Computed values

hexagonal Y2MnGa3 (P6_3/mmc); GGA-PBEsol; volume: 18 Å³/atom
tetragonal Ca4CdCu3O8 (I4/mmm); r²SCAN; volume: 12 Å³/atom
tetragonal Ba2Ag (I4/mmm); MACE-MPA-0 (machine-learned potential); volume: 45 Å³/atom
cubic Cr6AlGe (Pm-3); SevenNet-0 (machine-learned potential); volume: 12 Å³/atom
monoclinic GaIn3SbP2As (Cm); MACE-MPA-0+D3(BJ) (machine-learned potential); volume: 27 Å³/atom
tetragonal Y5InSe4 (I4/m); r²SCAN+D3(BJ)-ATM; volume: 25 Å³/atom
orthorhombic WMo2Ru5 (Fmm2); GGA-PBEsol; volume: 14 Å³/atom
LuAu3 (Pmmn); optPBE-vdW; volume: 20 Å³/atom
trigonal LaAu2ZnGa2 (P-3m1); PET-MAD-S 1.6 (machine-learned potential); volume: 20 Å³/atom
cubic Co7Pt (Fm-3m); OFR2; volume: 11 Å³/atom
orthorhombic TaNb3Se8 (Imm2); r²SCAN+D3(BJ); volume: 22 Å³/atom
orthorhombic BaAsF (Cmcm); GGA-PBEsol; volume: 23 Å³/atom